First-principles data

## (0001) facet of hexagonal La2O3 bearing 10.0 hydroxyl (OH) groups per square nanometer, reaction Ru(tmm)(CO)3 → RuC7H6O3* (in which the surface's O-H bond parts; Ru(tmm)(CO)3 = tricarbonyl(trimethylenemethane)ruthenium) at a full inhibitor layer of aniline (bound by aniline + OH* → C6H6N* + H2O; 3.3 per nm²), less one molecule per cell,, 1.20 nm² cell, gas at 10 Pa
transition-state theory on rev-vdW-DF2//r²SCAN+rVV10 results
remark: not checked against measurements; other bonds change too; the product can fall back, so it assumes a further step that takes 1 s; the slab has a lower form; the surface has many forms, and lower ones may exist; with estimated vibrations
log10 of the net rate per site in s⁻¹ at 150 °C, ignoring competing reactions: -9.8
log10 of the net rate per site in s⁻¹ at 250 °C, ignoring competing reactions: -10.8
log10 of the net rate per site in s⁻¹ at 350 °C, ignoring competing reactions: -11.5

## amorphous Si3N4 with 4.3 NH2 and 4.3 NH per nm², carrying the product of N-H* + Ru(EtCp)(NC4H4) → N-Ru(EtCp)* + pyrrole, reaction Ru(EtCp)* + H2 → RuH* + EtCpH, 1.16 nm² cell, gas at 10 Pa
transition-state theory on rev-vdW-DF2//r²SCAN+rVV10 results
remark: not checked against measurements; a lower path may exist; its edge-sharing tetrahedra may be unusually reactive; one patch of a glass that a learned potential made; the precursor's own reaction is doubtful; the product can fall back, so it assumes a further step that takes 1 s; the saddle covers only part of the step; the slab has a lower form; with estimated vibrations
log10 of the net rate per site in s⁻¹ at 150 °C, ignoring competing reactions: -19.3
log10 of the net rate per site in s⁻¹ at 250 °C, ignoring competing reactions: -17.8
log10 of the net rate per site in s⁻¹ at 350 °C, ignoring competing reactions: -16.2
log10 of the net rate per site in s⁻¹ at 450 °C, ignoring competing reactions: -13.0

## a-HfO2 with a surface OH coverage of 6.7 per nm², reaction O-[C8H11O2Si]* + HfCp(NMe2)3 → O-Hf(C5H5)(NMe2)2* + [C8H11O2Si]NMe2* (HfCp(NMe2)3 = (cyclopentadienyl)tris(dimethylamido)hafnium) at a full inhibitor layer of trimethoxy(phenyl)silane (bound by SiPh(OMe)3 + H* → SiC8H11O2* + CH4O; 2.5 per nm²), less one molecule per cell,, 1.19 nm² cell, gas at 10 Pa
transition-state theory on r²SCAN+rVV10 results
remark: not checked against measurements; a spectator ligand has slipped on or left its metal; an unconfirmed saddle; one patch of a glass that a learned potential made; other bonds change too; the product can fall back, so it assumes a further step that takes 1 s; the reference layer relaxed to a lower form; with estimated vibrations
log10 of the net rate per site in s⁻¹ at 150 °C, ignoring competing reactions: -26.2
log10 of the net rate per site in s⁻¹ at 250 °C, ignoring competing reactions: -24.6
log10 of the net rate per site in s⁻¹ at 350 °C, ignoring competing reactions: -23.5

## pristine TiN(100), reaction RuCpEt(CO)2 → RuC9H10O2* (in which its C bonds to the surface's N; RuCpEt(CO)2 = dicarbonyl(cyclopentadienyl)(ethyl)ruthenium), 1.16 nm² cell, gas at 10 Pa
transition-state theory on r²SCAN+rVV10 results
remark: this method missed its lab check on sticking probabilities; the product can fall back, so it assumes a further step that takes 1 s; the saddle may be that of another motion
log10 of the net rate per site in s⁻¹ at 150 °C, ignoring competing reactions: -5.0
log10 of the net rate per site in s⁻¹ at 250 °C, ignoring competing reactions: -4.2
log10 of the net rate per site in s⁻¹ at 350 °C, ignoring competing reactions: -5.1
log10 of the net rate per site in s⁻¹ at 450 °C, ignoring competing reactions: -6.6

## clean W(110) surface, reaction MoO2(acac)2 → MoO(acac)2* + O* (MoO2(acac)2 = bis(acetylacetonato)dioxomolybdenum) at a full inhibitor layer of aniline (bound by aniline → C6H6N* + ½ H2; 2.7 per nm²), 1.48 nm² cell, gas at 10 Pa
transition-state theory on rev-vdW-DF2//r²SCAN+rVV10 results
remark: not checked against measurements; a higher saddle may lie on the way; from a constrained structure, not a true saddle; the product can fall back, so it assumes a further step that takes 1 s; with estimated vibrations
log10 of the net rate per site in s⁻¹ at 150 °C, ignoring competing reactions: -1.6
log10 of the net rate per site in s⁻¹ at 250 °C, ignoring competing reactions: -1.4
log10 of the net rate per site in s⁻¹ at 350 °C, ignoring competing reactions: -1.3

## hydroxylated monoclinic ZrO2 (-111) surface with a bridging OH density of 4.5 nm⁻², reaction O-H* + MoO2(acac)2 → O-MoO2(acac)* + Hacac (MoO2(acac)2 = bis(acetylacetonato)dioxomolybdenum), 1.33 nm² cell, gas at 10 Pa
transition-state theory on HSE06-D3(BJ)//r²SCAN+rVV10 results
remark: r2SCAN+rVV10 missed its lab check on sticking probabilities; includes a rearrangement of the surface; with estimated vibrations
log10 of the net rate per site in s⁻¹ at 150 °C, ignoring competing reactions: 4.0
log10 of the net rate per site in s⁻¹ at 250 °C, ignoring competing reactions: 4.1
log10 of the net rate per site in s⁻¹ at 350 °C, ignoring competing reactions: 4.1
log10 of the net rate per site in s⁻¹ at 450 °C, ignoring competing reactions: 4.0

## Co native oxide surface model: wurtzite CoO(0001), 5.7 OH/nm², all bridging, reaction HfCp2Me2 → Hf(C5H5)2Me* + Me* (HfCp2Me2 = bis(cyclopentadienyl)dimethylhafnium), 1.40 nm² cell, gas at 10 Pa
transition-state theory on r²SCAN+rVV10 results
remark: this method missed its lab check on sticking probabilities; a lower path may exist; the product can fall back, so it assumes a further step that takes 1 s
log10 of the net rate per site in s⁻¹ at 150 °C, ignoring competing reactions: 0.7
log10 of the net rate per site in s⁻¹ at 250 °C, ignoring competing reactions: -0.3
log10 of the net rate per site in s⁻¹ at 350 °C, ignoring competing reactions: -2.3
log10 of the net rate per site in s⁻¹ at 450 °C, ignoring competing reactions: -4.0

## methylated amorphous SiO2 (a model of SiOCH), with 2.8 Si-CH3 and 1.4 OH per nm², carrying the product of O-H* + Mo(cht)(CO)3 → O-Mo(CO)3(cht·H)*, reaction Mo(CO)3(cht·H)* + H2 → Mo(CO)2(cht·H)(H2)* + CO, 1.45 nm² cell, gas at 10 Pa
transition-state theory on r²SCAN+rVV10 results
remark: not checked against measurements; an unconfirmed saddle; one patch of a glass that a learned potential made; the ligand could probably leave far faster unaided; the precursor's own reaction is doubtful; the slab may have a lower form; with estimated vibrations
log10 of the net rate per site in s⁻¹ at 150 °C, ignoring competing reactions: -10.1
log10 of the net rate per site in s⁻¹ at 250 °C, ignoring competing reactions: -7.8
log10 of the net rate per site in s⁻¹ at 350 °C, ignoring competing reactions: -6.2
log10 of the net rate per site in s⁻¹ at 450 °C, ignoring competing reactions: -5.0